Calculated properties

C interstitial near the polar-face interfaces of SiO2 on 4H-SiC, model 3, 5.0 Å into the amorphous SiO2 from interface 2, the C face, (000-1), of 4H-SiC against SiO2, bonded to 1 O + 1 Si at charge +2, bonded to 1 O + 2 Si at charge -2; HSE06 (remark: one site in one model; a metastable level; includes a wider rearrangement of the stack; not converged with the cell's size; this method missed its lab check; includes rebonding); optical charge-transition level from charge +2 to +1, relative to the 4H-SiC VBM: 2.83 eV; energy gained by relaxing the defect in charge state +1 from the geometry of charge state +2: 2.45 eV; configuration coordinate displacement ΔQ for the +2/+1 transition: 6.5 amu^½ Å